Calculated properties

Formula	Symmetry	Functional	Remark	Hole effective mass (harmonic mean over directions) [m_e]
InK2O4Sc	P2/m, no. 10	LDA	doubtful	1.179